Computed values

formula	case	functional	remark	¹⁷O NMR quadrupolar coupling parameter C_Q [MHz]	ηQ
low-density amorphous structure of InGaZnO4 at 5.24 grams per cubic centimetre	O atom (bonded to 1 In and 2 Ga; 2.79 Å from the defect) at interstitial H (charge -1; as H on metal; nearest metals Ga at 1.5 Å, Ga at 2.8 Å, Zn at 3.0 Å, Ga at 3.1 Å and Zn at 3.7 Å)	r²SCAN	such values missed their lab check; a learned potential made the glass; usually not the lowest form at this charge; the sign means little, as η is near 1	-4.79	0.99